Computed values

Li2FeGeO4 (#31) was studied in r²SCAN+U, where its formation enthalpy equals -2.0 eV per atom.

Pd5Cu3 (#65) was studied in r2SCAN, where its formation enthalpy equals -0.1 eV per atom.

Sc3PdSe (#63) was studied in r2SCAN, where its formation enthalpy equals -1.0 eV per atom.

TbMnGe (#62) was studied in r2SCAN, where its formation enthalpy equals -0.7 eV per atom.

Within r²SCAN+U, Mg7NiSi4O16 (P-1) is found to have a formation enthalpy of -3.0 eV per atom.

Within r2SCAN, LaIrPdSn2 (#129) is found to have a formation enthalpy of -0.8 eV per atom.

Within r2SCAN, NaLiY2S4 (#74) is found to have a formation enthalpy of -2.1 eV per atom.

RbNaRuO4 (P21/m) was studied in r2SCAN, where its formation enthalpy equals -1.4 eV per atom.

Ba2AlSbTe5 (#36) was studied in r²SCAN+rVV10, where its formation enthalpy equals -1.2 eV per atom.

TlScCr2O8 (#164) was studied in r2SCAN, where its formation enthalpy equals -2.2 eV per atom.

Ag2HgSnBr6 (R3) was studied in r²SCAN+rVV10, where its formation enthalpy equals -0.5 eV per atom.

Mg4CuGa (#97) was studied in r2SCAN, where its formation enthalpy equals -0.1 eV per atom.

Within r2SCAN, HfRuSn (Pnma) is found to have a formation enthalpy of -0.5 eV per atom.

Within r2SCAN, K3Tl3MnO8 (#166) is found to have a formation enthalpy of -1.3 eV per atom.

Zr3Cu2Zn3 (#189) was studied in r2SCAN, where its formation enthalpy equals -0.2 eV per atom.

Within r2SCAN, WPd6Al (#123) is found to have a formation enthalpy of -0.3 eV per atom.